Simulation summary

reaction between adsorbed PtCl2 and one hydrogen adatom yielding surface-bound PtCl and HCl on the Si-terminated (011) face of PtSi (axes chosen so that b < a < c)
functional: rev-vdW-DF2
remark: this method puts whole depositions too far uphill
reaction energy (each species adsorbed separately): 1.33 eV

reaction Ru(cymene)(chd)* → Ru(cyclo[C(CH(CH3)2)CHCHC(CH2)CHCH])(chd)* + H* on Ru(0001) precovered with 5.7 NH per nm², 1.59 nm² cell, chd: 1,3-cyclohexadiene, cymene: p-cymene
functional: harmonic transition-state theory on rev-vdW-DF2
remark: this method missed its lab check on clean surfaces' barriers; may be too fast, as any rise to the separated fragments isn't counted
log10 of the forward rate constant in s⁻¹ (200 °C): 6.8
log10 of the forward rate constant in s⁻¹ (300 °C): 7.7
log10 of the forward rate constant in s⁻¹ (400 °C): 8.3

amorphous InGaZnO4, O atom (bonded to 1 Ga and 2 Zn; 2.58 Å from the defect) at interstitial H (charge -1; as H on metal; nearest metals Ga at 1.7 Å, Zn at 1.7 Å, Zn at 2.8 Å, Ga at 3.1 Å and Zn at 3.2 Å)
functional: r2SCAN meta-GGA
remark: not checked against measurements; a learned potential made the glass; usually not the lowest form at this charge; without the cell's charged background, about 0.2 eV higher per unit of positive charge; with the core hole its sign may differ
initial-state O 1s binding-energy shift (relative to its element's mean in the defect-free film): -0.72 eV
initial-state O 1s binding-energy shift (relative to the same atom without the defect): -0.14 eV

HNMe2 adsorbed on amorphous SiO2 with 4.1 OH per nm², adsorbed as the whole molecule, 0.69 per square nanometre
functional: RPA@PBEsol//r2SCAN+rVV10
remark: the same calculation in CCSD(T)-corrected RPA+rSE missed its lab check; one small patch, and a learned potential made the glass; the surface is metastable, as it has a lower form; at best metastable, as a reacted form is lower in r2SCAN+rVV10
adsorption energy (negative if bound): -0.81 eV

amorphous Al2O3 with 7.2 OH per nm², carrying the product of O-H* + Ru(EtCp)2 → O-Ru(EtCp)* + EtCpH, reaction Ru(EtCp)* + H2 → RuH(EtCp)* + H* (with that H on an atom that held the fragment), 1.11 nm² cell
functional: r2SCAN+rVV10
remark: not checked against measurements; one patch of a glass that a learned potential made; the adsorbed molecule has a nearly broken bond; the slab has a lower form
activation barrier (from the adsorbed state): 0.82 eV

fluorinated rutile SnO2(110), with 4.7 terminal F and 4.7 bridging F per nm², after adsorbing 4.7 HF per nm², 1.29 nm² cell
functional: r2SCAN+rVV10
remark: a rebuilt layer, which a real surface needn't reach; sensitive to the slab's thickness
mean Bader charge (added F bonded to 1 H): -0.77 e
mean F-H bond length (added F bonded to 1 H): 0.979 Å

hydroxylated m-HfO2(-111) (2.3 terminal OH and 2.3 μ-OH per nm²), band of the antisymmetric deformation of CH3 bonded to Si (6 modes per cell) at the reacting site after the step O-H* + SiMe3(NMe2) → O-SiMe3* + HNMe2, 1.3 nm² surface cell
functional: DFT (PBEsol)
remark: not checked against measurements; the product may have lower forms; rough, from few k-points
infrared intensity (per cell, summed over both in-plane directions): 6.9 km/mol

W/N/W sandwich with bcc (110) leads and an N coverage of 3.5 atoms/nm², stack order bottom → top, close-packed rows ∥
functional: RPBE
remark: the same calculation in r2SCAN missed its lab check; an idealized interface
work of separation (at the weakest cut): 4.85 J/m²